DFT results

Zn3SeTe2 (I-4m2), uniaxially strained by +2.4% along [001], zero transverse strain
functional: PBEsol
remark: doubtful
average high-frequency dielectric constant: 8.774

Ba3SeTe2 (P-6m2), ordering with P-6m2 symmetry, 19% of pairs unlike
functional: PBEsol
E_form: -1.82 eV/atom